Relaxed structures from a DFT study of Bi on As's site at the perfect screw dislocation in GaAs (F-43m)

They can include metastable forms and reference structures, such as a clean host or a free molecule. Learned potentials proposed many of the starting structures, and made any amorphous part.

The defect in the dipole's cell (As287BiGa288, charge +1), relaxed in r2SCAN:
576
Lattice="21.2493 -19.6576 2.0034 20.655 19.6576 -2.0062 0 0 16.0337" pbc="T T T"
Ga 30.105 10.237 -0.969
As 13.844 9.337 -0.75
As 27.773 9.473 -0.754
Ga 13.839 6.884 -0.678
As 25.465 6.183 -0.561
Ga 16.156 10.174 -0.6
Ga 23.123 10.261 -0.57
As 16.155 12.63 -0.566
Ga 25.429 13.562 -0.595
As 18.51 6.122 -0.507
Ga 20.82 6.963 -0.488
As 20.81 9.42 -0.533
As 23.115 12.719 -0.51
Ga 18.463 13.474 -0.478
Ga 18.537 3.669 -0.361
As 18.442 15.928 -0.33
Ga 20.741 16.784 -0.3
Ga 40.737 0.402 0.021
As 20.668 19.234 -0.033
Ga 5.791 0.484 0.11
As 25.699 -3.654 0.387
Ga 14.119 -2.955 0.383
Ga 29.819 0.695 0.436
As 5.689 2.923 0.385
Ga 36.007 3.64 0.439
Ga 28.017 -2.811 0.47
As 33.708 2.784 0.631
Ga 8.003 3.695 0.621
As 11.851 -3.881 0.693
As 8.009 6.16 0.734
As 30.403 -6.957 0.837
Ga 11.81 -6.296 0.774
Ga 31.287 6.966 0.913
As 10.337 9.394 0.983
As 31.291 9.422 0.987
As 9.458 -6.965 1.12
Ga 10.329 6.934 1.064
Ga 32.723 -6.187 1.209
As 28.932 6.295 1.237
Ga 12.671 10.155 1.213
As 32.711 -3.712 1.301
As 12.725 2.782 1.329
Ga 28.936 3.883 1.34
Ga 26.613 10.287 1.293
As 15.018 6.086 1.371
Ga 24.301 7 1.45
As 17.326 9.375 1.421
As 24.295 9.456 1.419
As 26.614 12.748 1.362
Ga 14.987 13.442 1.426
Ga 7.041 -2.766 1.525
Ga 15.029 3.629 1.519
As 21.99 6.156 1.524
Ga 17.331 6.919 1.474
Ga 19.637 10.215 1.472
As 19.627 12.67 1.521
Ga 21.936 13.514 1.518
As 4.74 -3.636 1.582
Ga 35.038 -2.935 1.575
As 26.659 2.911 1.591
As 10.711 -0.568 1.659
As 19.708 2.85 1.68
Ga 22.009 3.7 1.668
As 21.903 15.967 1.676
As 34.938 -0.487 1.932
Ga 12.943 0.368 1.917
Ga 26.56 0.438 1.919
As 17.498 -0.454 2.022
As 24.303 -0.398 1.995
Ga 2.288 0.441 2
Ga 19.788 0.403 1.969
Ga 37.25 0.374 2.017
As 6.96 -0.331 2.093
As 20.012 -16.805 2.294
Ga 22.313 -15.951 2.308
As 22.192 -3.691 2.288
Ga 17.568 -2.905 2.276
Ga 24.492 -2.838 2.326
As 22.286 -13.497 2.447
As 19.921 -6.985 2.445
Ga 22.229 -6.144 2.449
As 15.267 -3.751 2.404
As 37.182 2.817 2.392
Ga 4.536 3.732 2.407
Ga 17.637 -12.731 2.495
Ga 24.597 -12.661 2.519
As 17.624 -10.275 2.547
As 24.594 -10.202 2.549
Ga 19.936 -9.44 2.496
Ga 15.279 -6.205 2.542
As 15.324 -13.56 2.597
As 26.91 -6.903 2.605
As 29.263 -3.623 2.608
Ga 10.61 -2.913 2.613
Ga 26.907 -9.36 2.68
As 9.176 3.013 2.722
Ga 12.967 -9.472 2.763
As 12.968 -7.023 2.776
Ga 29.241 -6.098 2.78
Ga 32.489 3.662 2.765
As 32.478 6.121 2.846
Ga 29.98 0.655 2.989
Ga 30.11 10.256 3.044
Ga 9.077 0.608 3.066
As 11.524 6.104 3.135
As 33.93 -7.055 3.205
Ga 8.288 -6.097 3.188
Ga 11.523 3.637 3.231
Ga 31.562 -2.918 3.345
As 30.131 3.058 3.29
Ga 13.843 6.906 3.336
Ga 27.768 7.039 3.292
As 13.838 9.364 3.265
As 27.777 9.488 3.277
As 8.313 -3.626 3.361
Ga 16.155 10.183 3.409
Ga 23.121 10.253 3.44
As 16.15 12.64 3.443
Ga 25.426 13.553 3.406
As 18.503 6.11 3.501
As 25.462 6.194 3.452
Ga 20.814 6.956 3.518
As 20.808 9.412 3.475
As 23.113 12.709 3.496
Ga 18.46 13.479 3.533
As 36.226 -3.76 3.563
Ga 3.546 -2.831 3.644
As 16.217 2.807 3.583
Ga 18.526 3.655 3.65
Ga 25.48 3.739 3.575
Ga 38.527 -2.909 3.692
As 23.178 2.892 3.692
As 18.433 15.935 3.681
Ga 20.733 16.789 3.713
As 27.876 -0.33 3.896
As 38.477 -0.457 3.955
As 3.391 -0.392 3.987
As 20.94 -0.424 4.001
Ga 16.26 0.369 3.967
Ga 23.209 0.443 3.979
Ga 40.763 0.403 4.003
As 20.652 19.239 3.993
As 13.933 -0.483 4.069
Ga 5.657 0.441 4.072
Ga 33.904 0.378 4.056
As 23.483 -16.769 4.288
Ga 18.835 -15.996 4.332
As 18.734 -3.726 4.295
Ga 21.031 -2.873 4.265
As 31.664 -0.563 4.299
Ga 18.759 -6.18 4.444
As 25.689 -3.636 4.391
Ga 14.076 -2.927 4.391
As 5.711 2.909 4.395
As 18.806 -13.539 4.478
As 25.763 -13.472 4.529
Ga 21.117 -12.696 4.461
As 21.107 -10.238 4.502
Ga 23.421 -9.398 4.537
As 16.452 -7.018 4.532
As 23.411 -6.939 4.476
Ga 27.991 -2.769 4.451
Ga 35.993 3.635 4.46
Ga 14.151 -12.753 4.648
Ga 16.459 -9.473 4.569
Ga 25.725 -6.097 4.565
Ga 28.076 -12.653 4.7
As 14.147 -10.303 4.718
As 28.077 -10.2 4.705
As 11.743 -3.66 4.68
As 33.688 2.789 4.656
Ga 7.998 3.834 4.68
As 30.413 -6.969 4.847
Ga 11.758 -6.144 4.776
As 7.988 6.255 4.757
Ga 30.403 -9.425 4.934
Ga 31.28 6.951 4.916
As 10.34 9.41 4.99
As 31.286 9.409 4.991
As 9.449 -6.939 5.138
Ga 10.334 6.952 5.069
Ga 32.765 -6.299 5.191
As 28.952 6.192 5.249
Ga 12.668 10.174 5.245
As 32.808 -3.881 5.263
Ga 26.598 10.302 5.306
As 12.719 2.732 5.368
Ga 28.944 3.733 5.374
As 15.014 6.065 5.376
As 17.325 9.371 5.426
As 24.289 9.453 5.431
As 26.597 12.751 5.377
Ga 14.986 13.441 5.444
Ga 7.061 -2.808 5.499
Ga 15.027 3.602 5.537
As 21.983 6.158 5.534
Ga 17.327 6.912 5.482
Ga 24.292 6.996 5.464
Ga 19.638 10.213 5.479
As 19.633 12.671 5.526
Ga 21.943 13.518 5.524
As 4.747 -3.652 5.582
Ga 35.079 -2.957 5.582
As 26.636 2.93 5.595
Ga 9.041 0.556 5.671
As 19.706 2.85 5.687
Ga 22.008 3.705 5.675
As 21.915 15.974 5.678
As 35.14 -0.507 5.93
Ga 26.709 0.486 5.872
As 17.49 -0.462 5.973
As 6.834 -0.388 6.022
As 24.413 -0.378 5.989
Ga 2.287 0.44 6.047
Ga 19.768 0.401 5.953
Ga 37.384 0.376 6.014
Ga 12.847 0.327 6.133
As 20.015 -16.807 6.3
Ga 22.314 -15.958 6.312
As 22.205 -3.681 6.304
Ga 17.557 -2.91 6.272
Ga 24.506 -2.823 6.342
As 15.259 -3.76 6.386
As 37.2 2.81 6.394
Ga 4.533 3.731 6.389
As 22.29 -13.502 6.454
Ga 17.633 -12.732 6.507
Ga 24.6 -12.662 6.528
Ga 19.938 -9.438 6.507
As 19.927 -6.98 6.458
Ga 15.275 -6.214 6.538
Ga 22.237 -6.138 6.46
As 15.319 -13.565 6.617
As 17.625 -10.275 6.561
As 24.59 -10.207 6.556
As 26.9 -6.927 6.606
As 29.224 -3.654 6.582
Ga 12.96 -9.478 6.738
Ga 26.908 -9.386 6.682
As 12.958 -7.024 6.723
As 9.17 2.869 6.653
Ga 29.221 -6.113 6.778
Ga 10.608 -3.014 6.827
Ga 32.434 3.648 6.793
As 31.642 -0.585 6.894
As 32.459 6.111 6.857
Ga 31.564 -3.014 7.146
As 10.694 -0.589 7.084
As 11.508 6.098 7.137
Ga 30.104 10.239 7.05
Ga 8.266 -6.103 7.211
Ga 11.478 3.637 7.205
As 33.92 -7.032 7.254
As 30.118 2.893 7.337
Ga 13.84 6.881 7.337
Ga 27.766 7.035 7.263
As 13.847 9.332 7.262
As 27.771 9.479 7.268
As 8.27 -3.646 7.402
Ga 16.157 10.174 7.416
Ga 23.122 10.262 7.45
Ga 25.428 13.564 7.425
As 18.509 6.122 7.512
As 25.462 6.186 7.458
Ga 20.818 6.965 7.531
As 20.81 9.421 7.486
As 16.156 12.631 7.451
As 23.114 12.72 7.509
Ga 18.465 13.472 7.539
As 36.224 -3.763 7.594
Ga 3.563 -2.824 7.646
As 16.24 2.814 7.601
Ga 25.48 3.73 7.609
Ga 38.522 -2.911 7.712
As 23.174 2.89 7.698
Ga 18.536 3.67 7.659
As 18.444 15.926 7.686
Ga 20.742 16.783 7.716
Ga 33.805 0.328 7.853
Ga 23.219 0.439 7.95
As 38.467 -0.463 8.007
As 3.494 -0.38 8.001
As 20.925 -0.419 7.994
As 27.766 -0.392 7.951
Ga 16.421 0.378 7.974
Ga 40.744 0.402 8.034
As 20.674 19.232 7.98
As 14.182 -0.505 8.057
Ga 5.795 0.484 8.126
As 23.478 -16.766 8.301
Ga 18.842 -15.99 8.34
As 18.72 -3.72 8.3
Ga 21.02 -2.869 8.269
Ga 29.968 0.574 8.274
As 25.695 -3.657 8.401
Ga 14.119 -2.955 8.401
As 5.69 2.923 8.402
As 18.811 -13.537 8.485
As 25.766 -13.471 8.541
Ga 21.119 -12.697 8.466
As 21.109 -10.241 8.509
Ga 23.421 -9.403 8.546
As 16.439 -7.014 8.541
As 23.41 -6.947 8.486
Ga 18.75 -6.177 8.451
Ga 28.007 -2.812 8.479
Ga 35.979 3.605 8.452
Ga 16.446 -9.472 8.578
Ga 25.724 -6.112 8.572
As 33.67 2.732 8.628
Ga 8.005 3.695 8.637
Ga 14.132 -12.746 8.659
Ga 28.072 -12.632 8.744
As 14.125 -10.283 8.725
As 28.077 -10.183 8.731
As 11.851 -3.881 8.711
As 8.01 6.161 8.75
As 30.406 -6.952 8.849
Ga 11.81 -6.295 8.793
Ga 30.411 -9.415 8.945
Ga 31.286 6.959 8.929
As 10.336 9.395 8.996
As 31.29 9.417 9.003
As 9.458 -6.964 9.139
Ga 10.329 6.935 9.079
Ga 32.719 -6.163 9.199
As 28.938 6.262 9.24
Ga 12.67 10.158 9.218
As 32.715 -3.684 9.274
As 12.725 2.783 9.347
Ga 28.953 3.841 9.325
Ga 26.612 10.289 9.313
As 15.017 6.087 9.389
As 17.324 9.376 9.439
As 24.294 9.458 9.438
As 26.614 12.749 9.382
Ga 14.982 13.447 9.44
Ga 7.041 -2.765 9.543
Ga 15.028 3.63 9.538
As 21.989 6.157 9.542
Ga 17.33 6.92 9.492
Ga 24.299 7.001 9.469
Ga 19.636 10.216 9.49
As 19.625 12.672 9.54
Ga 21.934 13.515 9.537
As 4.739 -3.634 9.601
Ga 35.043 -2.928 9.587
As 26.666 2.906 9.599
As 10.709 -0.567 9.677
As 19.708 2.85 9.698
Ga 22.009 3.701 9.686
As 21.901 15.968 9.695
As 34.924 -0.482 9.899
Ga 12.942 0.368 9.935
Ga 26.611 0.434 9.919
As 17.497 -0.454 10.042
As 24.34 -0.396 10.001
Ga 2.292 0.44 10.015
Ga 19.788 0.403 9.989
Ga 37.242 0.374 10.006
As 6.959 -0.33 10.111
As 20.012 -16.807 10.312
Ga 22.313 -15.952 10.325
As 22.195 -3.691 10.305
Ga 17.567 -2.906 10.294
Ga 24.496 -2.837 10.343
As 15.267 -3.752 10.422
As 37.171 2.812 10.407
Ga 4.536 3.731 10.423
As 22.285 -13.498 10.464
Ga 17.624 -12.746 10.512
Ga 24.596 -12.662 10.536
Ga 19.931 -9.446 10.512
As 19.92 -6.989 10.461
Ga 22.229 -6.146 10.464
As 15.309 -13.586 10.612
As 17.618 -10.286 10.564
As 24.593 -10.204 10.565
As 26.909 -6.908 10.62
Ga 15.278 -6.206 10.559
As 29.265 -3.637 10.61
Ga 10.61 -2.912 10.631
Ga 26.906 -9.364 10.697
As 9.175 3.014 10.739
Ga 12.966 -9.476 10.78
As 12.968 -7.026 10.793
Ga 29.24 -6.105 10.795
Ga 30.031 0.616 10.841
Ga 32.476 3.639 10.77
As 32.476 6.105 10.859
Ga 9.076 0.609 11.085
Ga 30.111 10.251 11.059
As 33.928 -7.053 11.196
Ga 8.287 -6.096 11.207
Ga 11.523 3.639 11.248
As 11.522 6.106 11.152
Ga 31.575 -2.933 11.315
As 30.13 3.008 11.279
Ga 27.778 7.02 11.296
As 13.833 9.372 11.278
As 27.78 9.474 11.288
As 8.313 -3.626 11.379
Ga 13.841 6.912 11.351
Ga 16.151 10.187 11.425
Ga 25.424 13.553 11.424
As 18.502 6.111 11.518
As 25.466 6.19 11.465
Ga 20.813 6.957 11.536
As 20.807 9.413 11.493
Ga 23.119 10.254 11.458
As 16.144 12.644 11.459
As 23.112 12.71 11.514
Ga 18.455 13.482 11.55
As 36.221 -3.754 11.58
As 16.216 2.808 11.601
Ga 25.487 3.735 11.583
Ga 38.525 -2.908 11.706
Ga 3.544 -2.831 11.663
As 23.184 2.889 11.706
Ga 18.526 3.655 11.667
As 18.427 15.938 11.699
Ga 20.728 16.791 11.731
As 38.477 -0.455 11.949
As 27.933 -0.333 11.892
As 3.389 -0.392 12.006
As 20.954 -0.424 12.014
Ga 16.258 0.37 11.985
Ga 23.23 0.439 11.985
Ga 33.925 0.368 12.039
Ga 40.763 0.402 12.01
As 20.643 19.24 12.008
As 31.693 -0.584 12.14
As 13.932 -0.483 12.086
Ga 5.655 0.441 12.09
As 23.484 -16.77 12.305
Ga 18.827 -16 12.347
As 18.736 -3.727 12.311
Ga 21.035 -2.874 12.281
As 25.695 -3.64 12.406
Ga 14.075 -2.927 12.407
As 5.71 2.909 12.412
As 18.801 -13.543 12.495
As 25.762 -13.474 12.546
Ga 21.113 -12.699 12.477
As 21.104 -10.241 12.518
As 16.452 -7.022 12.548
As 23.409 -6.942 12.492
Ga 18.76 -6.182 12.46
Ga 28 -2.775 12.45
Ga 35.984 3.629 12.48
Ga 16.456 -9.477 12.585
Ga 23.418 -9.402 12.553
Ga 25.724 -6.103 12.58
Ga 14.145 -12.762 12.663
Ga 28.075 -12.656 12.716
As 14.145 -10.31 12.733
As 28.075 -10.205 12.722
As 11.742 -3.661 12.696
As 33.678 2.777 12.669
Ga 7.997 3.833 12.697
Ga 11.758 -6.146 12.792
As 7.987 6.255 12.774
Ga 30.402 -9.429 12.949
As 30.411 -6.975 12.863
Ga 31.283 6.942 12.929
As 10.338 9.41 13.008
As 31.287 9.403 13.005
Ga 10.333 6.953 13.086
As 9.449 -6.943 13.155
Ga 32.772 -6.32 13.19
As 32.816 -3.909 13.247
As 28.959 6.173 13.256
Ga 12.666 10.177 13.264
Ga 26.601 10.295 13.316
As 12.718 2.733 13.384
Ga 28.95 3.709 13.378
As 15.012 6.069 13.393
As 17.323 9.373 13.442
As 24.291 9.45 13.446
As 26.598 12.746 13.391
Ga 7.06 -2.808 13.516
As 21.985 6.157 13.549
Ga 17.325 6.914 13.498
Ga 24.296 6.993 13.477
Ga 19.636 10.215 13.496
As 19.63 12.673 13.542
Ga 14.98 13.442 13.463
Ga 21.941 13.519 13.541
As 4.746 -3.651 13.6
Ga 35.074 -2.949 13.604
As 26.638 2.926 13.606
Ga 15.025 3.605 13.553
Ga 9.04 0.556 13.689
As 19.709 2.85 13.702
Ga 22.012 3.703 13.688
As 21.913 15.976 13.694
As 35.159 -0.493 13.94
Ga 26.736 0.486 13.864
As 17.494 -0.462 13.987
As 6.833 -0.388 14.041
As 24.432 -0.38 13.998
Ga 19.774 0.4 13.963
Ga 37.401 0.375 14.014
Ga 12.846 0.327 14.15
Ga 2.28 0.44 14.064
As 20.011 -16.809 14.313
Ga 22.311 -15.961 14.327
As 22.21 -3.681 14.32
Ga 17.558 -2.91 14.287
As 15.26 -3.761 14.402
Ga 24.514 -2.824 14.357
As 37.203 2.811 14.41
Ga 4.531 3.729 14.406
As 22.286 -13.507 14.47
Ga 17.63 -12.735 14.524
Ga 24.595 -12.67 14.544
Ga 19.936 -9.439 14.524
As 19.927 -6.981 14.475
Ga 22.238 -6.139 14.476
As 15.316 -13.569 14.634
As 17.623 -10.277 14.577
As 24.582 -10.217 14.573
As 26.881 -6.951 14.624
Ga 15.275 -6.215 14.553
As 29.196 -3.704 14.602
Ga 26.898 -9.404 14.699
As 12.958 -7.026 14.739
As 9.17 2.869 14.671
Ga 12.96 -9.48 14.753
Ga 29.196 -6.151 14.796
Ga 10.608 -3.014 14.843
Ga 32.44 3.642 14.823
Bi 31.586 -0.572 14.942
As 32.459 6.109 14.876
As 10.693 -0.59 15.1
Ga 8.267 -6.105 15.226
Ga 31.556 -3.206 15.173
Ga 11.478 3.637 15.222
As 11.507 6.099 15.154
As 33.914 -7.03 15.274
Ga 27.77 7.027 15.271
As 8.27 -3.648 15.418
As 30.099 2.942 15.393
As 36.219 -3.761 15.613
As 16.24 2.814 15.615
Ga 25.483 3.727 15.625
Ga 38.517 -2.907 15.731
Ga 3.561 -2.823 15.663
As 23.176 2.889 15.713
Ga 33.927 0.397 15.927
As 38.457 -0.459 16.029
As 3.489 -0.38 16.019
As 20.928 -0.419 16.006
As 27.715 -0.389 15.994
Ga 16.423 0.378 15.987
Ga 23.222 0.437 15.956
As 14.183 -0.505 16.072
As 23.475 -16.767 16.317
As 18.721 -3.72 16.316
Ga 21.022 -2.869 16.284
Ga 18.842 -15.988 16.354
As 18.812 -13.535 16.502
Ga 21.12 -12.696 16.482
As 21.109 -10.24 16.526
As 23.408 -6.947 16.504
Ga 18.75 -6.176 16.467
As 25.764 -13.473 16.558
Ga 16.447 -9.471 16.594
Ga 23.42 -9.403 16.563
As 16.439 -7.013 16.557
Ga 25.722 -6.111 16.59
Ga 14.132 -12.744 16.675
As 14.125 -10.281 16.741
As 28.075 -10.187 16.749
Ga 28.071 -12.635 16.762
Ga 30.408 -9.42 16.966
